AlMe3 adsorbed on fluorinated α-Al2O3(0001), with 15.3 bridging F per nm², coverage 0.73 per nm², intact by r2SCAN+rVV10 (remark: not checked against measurements; counts from the monomer, though the vapour can be largely dimers) -> E_ads (negative for stable adsorption) -0.40 eV
C2H4 on unpassivated, bare Pt(111), molecular adsorption, coverage 0.94 nm⁻² by rev-vdW-DF2 (remark: the same calculation in r2SCAN+rVV10 missed its lab check) -> E_ads (negative for stable adsorption) -1.46 eV